First-principles data

ordered AlP0.75As0.25 (R3m), C substitutional on As (C_{As}), 1/4 substitution / MACE-MPA-0 (machine-learned potential) / energy of substitution 1.44 eV
CdZnSSe (Pmm2), P substitutional on S (P_{S}), 1/8 substitution / GGA-PBE (remark: doubtful) / energy of substitution 2.09 eV
TaSiC2 (P3m1), Ga substitutional on Si (Ga_{Si}), 1/9 substitution / PET-MAD-S 1.6 (machine-learned potential) / energy of substitution 0.10 eV
ordered InSe0.75S0.25 (P3m1), Bi substitutional on Se (Bi_{Se}) (site 1 of 3), 1/12 substitution / LDA (remark: doubtful: it includes the strain energy of another functional's geometry) / energy of substitution 1.98 eV
barium calcium tungsten oxide (I4/m), K substitutional on Ba (K_{Ba}), 1/6 substitution / GGA-PBEsol (remark: doubtful) / energy of substitution 4.43 eV
In2Ga3AlSb6 (Pmm2), Ge substitutional on Sb (Ge_{Sb}) (site 2 of 4), 1/12 substitution / GGA-PBEsol (remark: doubtful) / energy of substitution 0.52 eV
MgPd6Au (P4/mmm), Fe substituting for Pd (next to 4 Au and 8 Pd), 1 in 24 / PET-OMat-S (machine-learned potential) / energy of substitution 0.14 eV
ordered NiGe0.25Si0.75 (R3), Fe substitutional on Ni (Fe_{Ni}) (next to 1 Ge, 6 Ni and 6 Si), 1/16 substitution / r2SCAN+rVV10 (remark: doubtful: it includes the strain energy of another functional's geometry) / energy of substitution -0.13 eV